Computed values

One NH3 molecule in glassy GeS2 (TS geometry at one supercell's bottleneck, centred 2.23 Å from the nearest atom of the empty host, with a closest N–Ge contact of 2.23 Å) was studied in r2SCAN+rVV10 (remark: a learned potential made the glass; a lower path may be missing), where its 7th highest guest harmonic frequency in the frozen-host approximation equals 640 cm^-1, its 8th highest guest harmonic frequency in the frozen-host approximation equals 590 cm^-1, its 9th highest guest harmonic frequency in the frozen-host approximation equals 300 cm^-1, its 10th highest guest harmonic frequency in the frozen-host approximation equals 180 cm^-1 and its 11th highest guest harmonic frequency in the frozen-host approximation equals 160 cm^-1.